Within rev-vdW-DF2, dissociation of adsorbed SiBr3I into SiBr2I* and Br* on Si-terminated t-WSi2(112) (tetragonal) (remark: the barrier may be far too high, as the path may not begin at the reactant's lowest pose; the saddle is mainly another motion than the bond's breaking) is found to have a TS Br···Si distance (bond cleavage) of 2.28 Å, a modulus of the imaginary harmonic frequency of the transition structure on a rigid slab of 82 1/cm, a net Bader charge of the adsorbate at the transition state of -0.36 e and an E_ZPE(TS) − E_ZPE(IS) of 0.00 eV. the reaction SiBr2* → SiBr* + Br* on Si-terminated tetragonal MoSi2(112) was studied in rev-vdW-DF2, where its TS Br···Si distance (bond cleavage) equals 2.45 Å, its modulus of the imaginary harmonic frequency of the transition structure on a rigid slab equals 29 1/cm, its net Bader charge of the adsorbate at the transition state equals -0.33 e and its E_ZPE(TS) − E_ZPE(IS) equals -0.01 eV. Within rev-vdW-DF2, the reaction SiHBr2* → SiHBr* + Br* on Si-terminated ZrSi2(021) (axes c < a < b) is found to have a TS Br···Si distance (bond cleavage) of 2.86 Å, a modulus of the imaginary harmonic frequency of the transition structure on a rigid slab of 26 1/cm, a net Bader charge of the adsorbate at the transition state of -0.81 e and an E_ZPE(TS) − E_ZPE(IS) of -0.05 eV. Within rev-vdW-DF2, the reaction SiHBr3* → SiHBr2* + Br* on Si-terminated TaSi2(10-12) (remark: a lower path, on which other bonds change too, may exist) is found to have a TS Br···Si distance (bond cleavage) of 2.35 Å, a modulus of the imaginary harmonic frequency of the transition structure on a rigid slab of 47 1/cm, a net Bader charge of the adsorbate at the transition state of -0.18 e and an E_ZPE(TS) − E_ZPE(IS) of -0.04 eV. Within rev-vdW-DF2, SiBrI* → SiI* + Br* on C49 TiSi2(021) (Si-terminated, a < c < b setting) (remark: the surface itself rearranges) is found to have a TS Br···Si distance (bond cleavage) of 2.72 Å, a modulus of the imaginary harmonic frequency of the transition structure on a rigid slab of 78 1/cm, a net Bader charge of the adsorbate at the transition state of -0.49 e and an E_ZPE(TS) − E_ZPE(IS) of -0.01 eV.